First-principles data

With r2SCAN meta-GGA, we obtain for Pt3Rh12Cr (P4/mmm) a magnetic moment at the Cr site of 2.57 μ_B.

With r2SCAN meta-GGA, we obtain for Mg3B7O13S (I-4c2) a magnetic moment at the S site of 0.64 μ_B.

With r2SCAN meta-GGA, we obtain for Au5Cu4Mn (P4/mmm) a magnetic moment at the Mn site of 4.18 μ_B.

Calculations on MgCm2IrO6 (P2_1/c) with r2SCAN meta-GGA yield a μCm of 6.36 μ_B and a magnetic moment at the Ir site of -0.40 μ_B.

With r2SCAN meta-GGA, we obtain for Hf6FeGe2 (P-62m) a magnetic moment at the Fe site of 1.95 μ_B.

Calculations on Rb5PuO6 (C2/m) with r2SCAN meta-GGA yield a magnetic moment at the Pu site of 1.21 μ_B.

Calculations on ScCoAs (Pnma) with r2SCAN meta-GGA yield a magnetic moment at the Sc site of -0.11 μ_B, a magnetic moment at the Co site of 1.15 μ_B and a magnetic moment at the As site of 0.05 μ_B.

Calculations on RbSnS2O8 (P-3) with r2SCAN meta-GGA yield a magnetic moment at the Sn site of 0.23 μ_B.

With r2SCAN meta-GGA, we obtain for SnAlPd4Mn2 (R-3m) a magnetic moment at the Mn site of 4.11 μ_B and a magnetic moment at the Sn site of -0.04 μ_B.

Calculations on CuFe3Sc2 (P6_3/mmc) with r2SCAN meta-GGA yield a magnetic moment at the Sc site of -0.55 μ_B, a magnetic moment at the Fe site of 2.56 μ_B and a magnetic moment at the Cu site of 0.08 μ_B.

With r2SCAN+U, we obtain for HgPuV2O8 (C2/m) a magnetic moment at the Pu site of 3.55 μ_B.

With r2SCAN meta-GGA, we obtain for TlPtP2O8 (R-3) a magnetic moment at the Tl site of 0.14 μ_B and a magnetic moment at the Pt site of 0.11 μ_B.